Compound & Symmetry & System & Theory & Remark & Result \\
\hline
IrSi & Pnma & vacancy-assisted vanadium migration, at an Ir lattice site with a paired Ir vacancy, cell axes ordered b < a < c, rich limits bounded by the pure elements or by spontaneously forming vacancies, no competing compounds included & PBEsol on r2SCAN geometries & the same calculation in r2SCAN missed its lab check; an upper bound; diffusion in real samples may be far faster & Q with thermal equilibrium vacancies (Ir-rich limit) 4.81 eV; Q with thermal equilibrium vacancies (Si-rich limit) 3.35 eV \\
V$_2$AlC & P6$_3$/mmc & vacancy-assisted iron migration, substitutional on the Al site, paired with V_Al & DFT-r2SCAN & this method missed its lab check; diffusion in real samples may be far faster & diffusion activation energy at the equilibrium vacancy concentration, bulk Al reference 4.03 eV \\
ZrSi2 & Cmcm & Y migration by the vacancy mechanism, on Zr's site, paired with a vacancy of Zr, axes c < a < b, rich limits set by the pure elements or spontaneous vacancies, ignoring other compounds & optB86b-vdW on r2SCAN geometries & the same calculation in r2SCAN missed its lab check; diffusion in real samples may be far faster & Q with thermal equilibrium vacancies (Zr-rich limit) 8.61 eV; Q with thermal equilibrium vacancies (Si-rich limit) 6.60 eV \\
Pd$_2$Si & P$\bar{6}$2m & vacancy-assisted osmium migration, Pd sublattice, paired with V_Pd, rich limits at the elemental references or the onset of spontaneous vacancy formation, other compounds not considered & optB86b-vdW on r2SCAN geometries & the same calculation in r2SCAN missed its lab check; diffusion in real samples may be far faster & Q with thermal equilibrium vacancies (Pd-rich limit) 2.94 eV; Q with thermal equilibrium vacancies (Si-rich limit) 1.93 eV \\
OsAl & Pm-3m & Au migration by the vacancy mechanism, on Al's site, paired with a vacancy of Al, rich limits set by the pure elements or spontaneous vacancies, ignoring other compounds & optB86b-vdW on r2SCAN geometries & the same calculation in r2SCAN missed its lab check; a lower, disordered structure isn't counted; an upper bound; diffusion in real samples may be far faster & Q with thermal equilibrium vacancies (Os-rich limit) 5.67 eV; Q with thermal equilibrium vacancies (Al-rich limit) 6.41 eV \\
TaN & P$\bar{6}$2m & vacancy-assisted bismuth migration, Ta sublattice, paired with V_Ta, rich limits at the elemental references or the onset of spontaneous vacancy formation, other compounds not considered & DFT-r2SCAN & this method missed its lab check; may not be converged with the cell's size; diffusion in real samples may be far faster & Q with thermal equilibrium vacancies (Ta-rich limit) 7.65 eV; Q with thermal equilibrium vacancies (N-rich limit) 4.95 eV \\
Ti$_2$N & P4$_2$/mnm & vacancy-assisted cadmium migration, Ti sublattice, paired with V_Ti, rich limits at the elemental references or the onset of spontaneous vacancy formation, other compounds not considered & RPBE on r2SCAN geometries & the same calculation in r2SCAN missed its lab check; diffusion in real samples may be far faster & Q with thermal equilibrium vacancies (Ti-rich limit) 4.72 eV; Q with thermal equilibrium vacancies (N-rich limit) 2.95 eV \\
WC & P$\bar{6}$m2 & vacancy-assisted titanium migration, W sublattice, paired with V_W, rich limits at the elemental references or the onset of spontaneous vacancy formation, other compounds not considered & optB86b-vdW on r2SCAN geometries & the same calculation in r2SCAN missed its lab check; may not be converged with the cell's size; diffusion in real samples may be far faster & Q with thermal equilibrium vacancies (W-rich limit) 9.96 eV; Q with thermal equilibrium vacancies (C-rich limit) 9.47 eV \\
Ni$_2$Al$_3$ & P$\bar{3}$m1 & vacancy-assisted magnesium migration, Mg on an Ni site next to an Ni vacancy, the lowest-energy complex having Mg shifted to Al's site, μ limits set by elemental references or spontaneous vacancies, other phases excluded & DFT-r2SCAN & this method missed its lab check; an upper bound; diffusion in real samples may be far faster & Q with thermal equilibrium vacancies (Ni-rich limit) 4.03 eV; Q with thermal equilibrium vacancies (Al-rich limit) 2.43 eV \\
Hf & P63/mmc & Ta migration by the vacancy mechanism, on Hf's site, paired with a vacancy of Hf & RPBE on r2SCAN geometries & the same calculation in r2SCAN missed its lab check on differences between solutes & diffusion activation energy at the equilibrium vacancy concentration 3.19 eV; Q at fixed vacancy concentration 0.94 eV \\
TiB$_2$ & P6/mmm & vacancy-assisted lithium migration, Ti sublattice, paired with V_Ti, rich limits at the elemental references or the onset of spontaneous vacancy formation, other compounds not considered & PBEsol on r2SCAN geometries & the same calculation in r2SCAN missed its lab check; may not be converged with the cell's size; diffusion in real samples may be far faster & Q with thermal equilibrium vacancies (Ti-rich limit) 11.12 eV; Q with thermal equilibrium vacancies (B-rich limit) 7.73 eV \\
Mo$_2$C & Pbcn & vacancy-assisted chromium migration, on the Mo site, paired with a V_Mo, axes a < c < b, rich limits from the pure elements or spontaneous vacancy formation, competing phases ignored & optB86b-vdW on r2SCAN geometries & the same calculation in r2SCAN missed its lab check; diffusion in real samples may be far faster & Q with thermal equilibrium vacancies (Mo-rich limit) 5.28 eV; Q with thermal equilibrium vacancies (C-rich limit) 5.00 eV \\
NbSi2 & P6222 & La migration by the vacancy mechanism, on Si's site, paired with a vacancy of Si, rich limits set by the pure elements or spontaneous vacancies, ignoring other compounds & DFT-r2SCAN & this method missed its lab check; diffusion in real samples may be far faster & Q with thermal equilibrium vacancies (Nb-rich limit) 1.35 eV; Q with thermal equilibrium vacancies (Si-rich limit) 2.15 eV \\
NbAl$_3$ & I4/mmm & vacancy-assisted germanium migration, Al sublattice, paired with V_Al, rich limits at the elemental references or the onset of spontaneous vacancy formation, other compounds not considered & optB86b-vdW on r2SCAN geometries & the same calculation in r2SCAN missed its lab check; diffusion in real samples may be far faster & Q with thermal equilibrium vacancies (Nb-rich limit) 2.26 eV; Q with thermal equilibrium vacancies (Al-rich limit) 2.82 eV \\
TiC & Fm$\bar{3}$m & vacancy-assisted iron migration, Ti sublattice, paired with V_Ti, rich limits at the elemental references or the onset of spontaneous vacancy formation, other compounds not considered & PBEsol on r2SCAN geometries & the same calculation in r2SCAN missed its lab check; an upper bound; a lower path may be missing; diffusion in real samples may be far faster & Q with thermal equilibrium vacancies (Ti-rich limit) 10.24 eV; Q with thermal equilibrium vacancies (C-rich limit) 9.57 eV \\
W & Pm-3n & Os migration by the vacancy mechanism, on W's site, paired with a vacancy of W & PBEsol on r2SCAN geometries & the same calculation in r2SCAN missed its lab check on differences between solutes & diffusion activation energy at the equilibrium vacancy concentration 7.03 eV; Q at fixed vacancy concentration 3.27 eV \\